According to LDA, Cu$_2$RuAl$_3$Co$_2$ (I4mm, tetragonal) (remark: doubtful: it includes the strain energy of another functional's geometry) has an excess enthalpy over a mechanical mixture of P4/mmm CoRu$_2$Cu and P4/mmm CoAl$_2$Cu of 36.69 meV per atom.